DFT results

HSE06@PBE predicts that monoclinic InTaN2O [No. 12] (pressure: 12 GPa) has a calculated energy band gap of 1.93 eV.
PBE gives monoclinic Sr4ScNbS8 [No. 12] a volumetric mass density of 3.461 g/cm³, an average nearest-neighbour interatomic distance of 2.600 Å, a cell parameter a of 15.85 Å, a cell length b of 4.869 Å, a c-axis lattice parameter of 9.722 Å and an interaxial angle β in the conventional cell of 107.7 °.
TPSS gives WC-type tungsten mononitride (+5.4% shear deformation between [11-20] and [0001]) a calculated energy band gap of 0.00 eV.
r2SCAN gives Ag2In4Sn [I4mm] (+0.8% biaxial strain in the (100) plane) a density of states within about 0.2 eV of the Fermi energy of 0.409 states/eV per atom.